Simulation summary

| Compound | Symmetry | Case | Functional | Remark | Result |
|---|---|---|---|---|---|
| rock-salt NaBr | - | at 3 GPa | PBE | - | average electron effective mass 0.30 m_e |
| Sn3Si2C3 | Amm2 | - | PBE | - | DOS near EF (about ±0.2 eV) 0.373 states/eV per atom |
| Co2PtO4 | Imma | - | r2SCAN | not the ground state | total magnetic moment per atom 0.86 μ_B/atom |
| Ga6P2AsSb3 | Pm | -2.4% biaxial strain in the (001) plane, other dimensions held | PBEsol | - | total energy per atom referenced to zero strain 14.86 meV/atom; half-trace of the in-plane stress tensor (compression negative) -4.127 GPa |